First-principles data

We ran PBEsol on Y3InS in Cmcm and found that its elastic-constant Debye temperature TD is 301.5 K.

When Ti2MoP2 in P4/mbm is calculated with PBEsol, the elastic-constant Debye temperature TD is 589.4 K.

When Ta2RhCo in Pmmm is calculated with r2SCAN, the elastic-constant Debye temperature TD is 249.2 K.

We ran PET-OMat-S (machine-learned potential) on Pb2Sn4ZnHgSe8 in C2/m and found that its elastic-constant Debye temperature TD is 166.8 K.

When Th2NSbO in I-4m2 is calculated with PBEsol, the elastic-constant Debye temperature TD is 270.3 K.

When MoCo2Ni in Fmmm is calculated with r2SCAN, the elastic-constant Debye temperature TD is 526.6 K.

When CrB4 in Pnnm is calculated with HSE06, the elastic-constant Debye temperature TD is 1386 K.

We ran r2SCAN on SnGeC4Si2 in I-4 and found that its elastic-constant Debye temperature TD is 793.1 K.

When Sc3CuO6 in P-1 is calculated with MACE-MPA-0+D3(BJ) (machine-learned potential), the elastic-constant Debye temperature TD is 606.6 K.

We ran PBEsol on MoRuAl in I4mm and found that its elastic-constant Debye temperature TD is 516.0 K.

We ran Stillinger-Weber (force field) on CdHgZn2Se4 in Pm and found that its elastic-constant Debye temperature TD is 231.9 K.

We ran r2SCAN on Ba2Ag3PdZn4 in C222 and found that its elastic-constant Debye temperature TD is 170.3 K.

We ran SevenNet-l3i5 (machine-learned potential) on ordered PtSe0.25S0.75 in Pm-3m and found that its elastic-constant Debye temperature TD is 188.1 K.

When ZrIr2In in I4/mmm is calculated with PBEsol, the elastic-constant Debye temperature TD is 331.7 K.

When GeC in P42/mnm is calculated with PBEsol, the elastic-constant Debye temperature TD is 661.8 K.

When CsRbAu2O2 in Immm is calculated with r2SCAN, the elastic-constant Debye temperature TD is 143.1 K.

We ran PBEsol on MgGaAlSe2S2 in C2 and found that its elastic-constant Debye temperature TD is 281.5 K.

When Ca6SiGeO2 in Fm-3m is calculated with PBEsol, the elastic-constant Debye temperature TD is 503.8 K.

When Rh2As2TeSe in P21 is calculated with HSE06, the elastic-constant Debye temperature TD is 412.3 K.

We ran HSE06 on MgHgZn2Se2S2 in Cm and found that its elastic-constant Debye temperature TD is 246.0 K.

We ran r2SCAN on Zn7Ga3 in P-1 and found that its elastic-constant Debye temperature TD is 215.2 K.

When La4HfTi2O12 in R-3 is calculated with MACE-MPA-0 (machine-learned potential), the elastic-constant Debye temperature TD is 416.2 K.

When ScIrGa in Pnma is calculated with PBEsol, the elastic-constant Debye temperature TD is 245.3 K.

When KLi2LuSb2 in P-3m1 is calculated with PBEsol, the elastic-constant Debye temperature TD is 229.2 K.